Computed values

magnesium aluminate [I41/amd], Fe on the Mg site (Fe_Mg), 1 in 4 / PBEsol+SOC / calculated HOMO-LUMO gap 0.000 eV
Na6AsBi [P-6m2] / HSE06 / calculated band gap 0.27 eV
SnPb4Se2Te3 [Cm] / HSE06 / cell volume per atom 32.2 Å³ per atom
La2IrPd [Fm-3m] / r²SCAN / unit-cell edge length a 7.237 Å
SnGa2I6 [R3], two-dimensional (2D) nanosheet, 2 layers / LDA / electron affinity 4.07 eV
Zr4TaN4 [I4/m], (001) surface, 4.6 Å film / r²SCAN / WF 2.81 eV
Al2HfSc9 [P4/mmm], neutral Sc vacancy (V_Sc) (site 1 of 4), 24-atom cell, from the pure elements / r²SCAN-L (remark: doubtful: it includes the strain energy of another functional's geometry) / E_f 2.61 eV
stannite CFTS(100) surface, 10.8 Å film / HSE06 (remark: not the ground state) / magnetic moment per atom 0.50 μB/atom
ZrTa7C4 [P3m1] / HSEsol (remark: doubtful) / alloy formation enthalpy from the P-3m1 parent compounds Zr2C and Ta2C 14.33 meV/atom
HgAg2SiS3Te(010) surface [Cm], 11.9 Å film / PBEsol / surface formation energy 0.28 J/m^2
chalcopyrite copper gallium sulfide [I-42d], Rh on the Ga site (Rh_Ga), 1 in 8 / PBEsol (remark: doubtful: two programs disagree under PBEsol) / calculated width of the largest electronic gap close to EF 0.217 eV / calculated HOMO-LUMO gap 0.000 eV [experiment: undoped CuGaS2 (I-42d): band gap = 2.4 eV]
Pd3Te2 [R32], neutral Pd vacancy (V_Pd), 35-atom cell, Pd-rich / r²SCAN / E_f 1.02 eV
IrPbKH6 [P3m1], Sn on the Ir site (Sn_Ir), 25% Sn / HSE06 / calculated width of the largest electronic gap close to EF 1.859 eV / calculated HOMO-LUMO gap 0.000 eV
Y3C2 [R-3m], (11-20) surface, 3.6 Å film / vdW-DF3-opt2 (remark: doubtful: it includes the strain energy of another functional's geometry) / surface formation energy 1.29 J/m^2
Ge6SnSe8 [R-3] / r²SCAN / average electron effective mass 0.70 mₑ
MoTaSiC3 [P3m1], B on the C site (B_C) (next to 3 Mo and 1 Ta), 1 in 12 / r²SCAN+SOC / substitutional energy 0.59 eV